SrCaZn2As3 (P-1), neutral As vacancy (7-fold site), 28-atom cell, from the pure elements by r²SCAN+SOC (remark: doubtful: it includes the strain energy of another functional's geometry) -> defect formation enthalpy ΔHf 3.15 eV
BaGaSbF (P4/nmm, tetragonal), (1 0 1) surface plane, d_slab = 8.3 Å by optB86b-vdW -> VBM depth below vacuum 4.03 eV
LaRh2P2 (lanthanum rhodium phosphide) (Cmme, orthorhombic), Hf_La, 1 of 6 replaced by r²SCAN+SOC -> energy of substitution 2.10 eV
ordered GaP0.4Sb0.6 (Imm2, orthorhombic) by PBEsol (remark: without LO-TO splitting) -> highest-frequency Γ mode without LO–TO splitting 353 cm-1